Simulation summary

1. CHCCCH(ads) on Mo(110): rev-vdW-DF2 (remark: this method missed its lab check on binding energies) adsorption free energy in the harmonic approximation at 200 °C and 10 Pa -4.47 eV, adsorption free energy in the harmonic approximation at 300 °C and 10 Pa -4.18 eV, adsorption free energy in the harmonic approximation at 400 °C and 10 Pa -3.89 eV
2. gaseous Ga(C5Me5), name: (pentamethylcyclopentadienyl)gallium: ωB97M-V//ωB97X-D3(BJ) (remark: not checked against measurements; a structure keeps a stray imaginary mode) AIE 7.16 eV
3. EtOH adsorbed on hydroxylated β-Ga2O3(010), with 5.8 terminal OH and 5.8 bridging OH per nm², adsorbed without dissociation, 0.73/nm²: rev-vdW-DF2//r²SCAN+rVV10 (remark: not checked against measurements) adsorption energy (negative if bound) -0.90 eV
4. amorphous InGaZnO$_{4}$ with a low mass density of 5.53 g cm⁻³, O atom (neighbours Ga at 1.82 Å (which has 3 O), Zn at 1.91 Å (4 O), Zn at 1.91 Å (4 O); 3.28 Å from the defect) at an O vacancy (charge +1; the missing O was bonded to 1 Ga and 2 Zn; nearest metals Ga at 1.8 Å, Zn at 1.9 Å, Zn at 2.2 Å, Zn at 3.2 Å and Zn at 3.5 Å): LAK on r²SCAN geometries (remark: not checked against measurements; a learned potential made the glass; this form is never the stable one in HSE06) ¹⁷O isotropic hfcc -78.0 MHz, smallest-magnitude principal component of the oxygen-17 hyperfine interaction -66.0 MHz, ¹⁷O hyperfine tensor eigenvalue of second-largest magnitude -66.0 MHz, largest-magnitude ¹⁷O A-tensor principal component -101 MHz
5. reaction Ti(OH)$_{3}$-OTi(OH)$_{3}$ + HO$_{2}$⁻ (aq, Ti-O cleavage, anion O-O bond kept, TiO$_{2}$ cluster model), 3 extra explicit H2O, [etchant] = 1 M, incoming ligand coordinates to the metal first: r²SCAN-D4/SMD//B3LYP-D4 (remark: this method missed its lab check; includes the metal's uptake of water; the metal may hold too few waters; forms with a further bridge, which can be much lower, were left out) relative Gibbs energy of IM3 (bond unbroken, new non-aqua ligand on the metal center, separated reactants = 0, 25 °C) -88.6 kJ mol⁻¹, Gibbs free energy of the fourth transition state (H transfer) relative to the separated reactants at 25 °C -50.9 kJ mol⁻¹, Gibbs energy of the fourth intermediate relative to the separated reactants (with the bond whole and a new group other than water on the metal, 25 °C) -64.3 kJ/mol, Gibbs free energy at 25 °C of the fifth transition structure (breaking Ti–O bond) referenced to the infinitely separated reactants -35.7 kJ mol⁻¹, ΔG of the product complex vs. separated reactants (25 °C) -61.5 kJ mol⁻¹
6. H interstitial in amorphous In$_{2}$O$_{3}$, charge -1, H bonded to an O whose In neighbours lie at 2.17, 2.33, 2.43 Å, next O at 1.67 Å from the H: r²SCAN (remark: a learned potential made the glass; this method's wavenumbers just missed their lab check) harmonic O–H bond-stretching wavenumber 3125 cm^-1, O–H bond distance 0.995 angstrom, q$_{Bader}$(H) 0.61 e
7. cubic TlHg (space group Pm$\bar{3}$m), relaxed using the r2SCAN functional: r²SCAN ballistic conductance per unit area across the (001) plane 0.807 ×10¹⁵ S/m², ballistic conductance per unit area across the (110) plane 0.843 ×10¹⁵ S/m², ballistic conductance per unit area across the (111) plane 0.843 ×10¹⁵ S/m²
8. P2O5-SiO2 glass with an atomic ratio Si:P of 8:1 (model composition Si$_{32}$P$_{4}$O$_{74}$), one Kr atom: r²SCAN on r²SCAN+rVV10 geometries (remark: not checked against measurements; the glass is a bond-switching model; in some cells the gas only turns or shifts at the saddle, or counted from a lower form of the glass) median percolation barrier for permeation through 5 glass cells, each measured from the free gas 1.82 eV, median E$_{a}$ for diffusion (highest transition state on the easiest route through the glass vs. the most stable site, n = 5 cells) 1.74 eV